Crystal, Symmetry, Case, Method, Remark, Result
orthorhombic Rh₂Ru₄NbTa, Pmm2, "point defect V_Ru⁰ (site 1 of 4), 32-atom host supercell, chemical potentials taken from the elemental phases", MS-B86bl, doubtful: it includes the strain energy of another functional's geometry, formation energy 2.81 eV
orthorhombic ZnAgSr₂, Amm2, "(010) surface, 4.5 Å thin film", r2SCAN meta-GGA, -, work function Φ 2.54 eV
orthorhombic Sc₂Zr₆Si, Immm, -, optB88-vdW, doubtful: it includes the strain energy of another functional's geometry, ΔHf -0.15 eV atom⁻¹
tetragonal CdBe₄Te₅, I-4m2, "(100) surface, 4.1 Å thin film", DFT (PBEsol), -, conduction band minimum below the vacuum level 3.03 eV